Calculated properties

Compound; Space group; Theory; Result
NbIr8; I4/mmm, no. 139; r²SCAN; DOS at E_F 0.76 per eV per atom
Tl3BiPu3Se8; R-3m; r2SCAN+rVV10; "Pu–Se nearest-neighbor distance 2.88 Å; Bi–Se nearest-neighbor distance 2.97 Å; Tl–Se nearest-neighbor distance 3.30 Å"
TiTa2Pt; P42/mmc, no. 131; r²SCAN; DOS at E_F 0.43 per eV per atom
C6H2CdN2O4; P21/c; r2SCAN+rVV10; "nitrogen 2p occupation number per atom 3.4; centre of gravity of the occupied N 2p states with respect to the top of the valence band -4.48 eV; hydrogen 1s occupation number per atom 0.7; centre of gravity of the occupied H 1s states with respect to the top of the valence band -6.26 eV"
In2Sn; R-3m, no. 166; r²SCAN; "tin 5p occupation number per atom 2.5; occupied Sn 5p band center relative to the Fermi level -2.70 eV"
Fr2Pb2O3; I213; HSE; computed VBM–CBM gap 2.50 eV
SrAg2In; Pnma; r²SCAN; "unscreened free-carrier plasma energy ħω_p 2.90 eV; smallest eigenvalue of the unscreened plasma frequency tensor 2.18 eV; lowest volume plasmon energy E_p 8.90 eV; LSPR quality factor −ε′/ε″ (λ = 633 nm) 0.37; solar absorptance α_s (opaque) 36 %; daylight transmittance of a 10 nm film 24 %"
ZrV6Sn4; R-3m, no. 166; r²SCAN; "ρ × λ (worst axis) 53.7 ×10⁻¹⁶ Ω m²; transport spin polarization 17 %"
Zr6MoZn; I4/mmm, no. 139; r²SCAN; "unscreened free-carrier plasma energy ħω_p 3.51 eV; smallest eigenvalue of the unscreened plasma frequency tensor 2.91 eV; lowest volume plasmon energy E_p 15.95 eV; LSPR quality factor −ε′/ε″ (λ = 633 nm) 0.24; solar absorptance α_s (opaque) 36 %; daylight transmittance of a 10 nm film 20 %"
CsAgAl2Br8; P-3, no. 147; r2SCAN+rVV10; "effective mass of holes in the a–b plane 3.5 m0; hole mass parallel to the c-axis 8.9 m0"
TaAsO4; P-1; r²SCAN; "bulk modulus divided by modulus of rigidity 1.29; P-wave velocity V_P 4.25 km/s; transverse sound velocity 2.63 km/s; Debye velocity 2.90 km/s; characteristic Debye temperature Θ 361 K; minimum phonon thermal conductivity 0.93 W/(m K)"
AgPdO3; Cmmm; r²SCAN; "CIELAB lightness 71; a* coordinate in CIELAB color space -5; yellowness (b*) -1; CIELAB chroma C* 5"